With DFT (r2SCAN), we obtain for diamond (Fd-3m) with Sb_C defects at a concentration of 1.4×10²¹ cm⁻³ (site fraction 0.781%) (neutral dopants in a periodic supercell, undoped r2SCAN lattice parameters) a mean linear lattice strain if the cell were freed of 0.859 % and a linear lattice strain per dopant density of 6.20 Å³.
With PBEsol on HSE06 geometries, we obtain for a Si vacancy (charge 0; 7.6 Å into the Si from the interface; nearest its centre are Si at 2.0 Å, Si at 2.1 Å and Si at 2.1 Å) in a stack of SiO2 on Si(001) under 1.5% biaxial tension (remark: atoms' shifts narrowly missed their lab check; one small model of the interface) an initial-state Si 2p binding-energy shift caused by the defect (mean over 2 atoms 3.6 Å from the defect's centre) of 0.20 eV, an initial-state Si 2p binding-energy shift caused by the defect (mean over 4 atoms 3.8 Å from the defect's centre) of -0.10 eV, an initial-state Si 2p binding-energy shift caused by the defect (mean over 2 atoms 3.9 Å from the defect's centre, the lower in value of 2 sorts there) of -0.16 eV, an initial-state Si 2p binding-energy shift caused by the defect (one atom 3.9 Å from the defect's centre, the higher in value of 2 sorts there) of -0.04 eV, an initial-state Si 2p binding-energy shift caused by the defect (one atom 4.0 Å from the defect's centre) of -0.07 eV and an initial-state Si 2p binding-energy shift caused by the defect (one atom 4.3 Å from the defect's centre) of -0.04 eV.
Calculations on C replacing Si in β-Si₃N₄ (P6₃/m) (each chemical potential set to the energy per atom of the pure element) with hybrid DFT (HSE06) (remark: not checked against measurements) yield a formation energy with Fermi level in mid gap of 5.83 eV, a most stable charge with Fermi level in mid gap of 0.00 e, a formation energy with Fermi level at valence band top (charge +1) of 5.39 eV, a formation energy with Fermi level at valence band top (charge 0) of 5.83 eV and a formation energy with Fermi level at valence band top (charge -2) of 14.34 eV.
Calculations on the aqueous reaction Br2 + AlCl2(NH2)(H2O) → NH2Br + AlBrCl2(H2O) (undissociated molecules at 1 mol/L in pure water, no explicit solvent) with ωB97M-V/SMD//B3LYP-D4 (remark: checked against only a few measurements) yield a Gibbs energy of reaction at 25 °C of 54.0 kJ/mol and an electronic energy of reaction of 60.3 kJ/mol.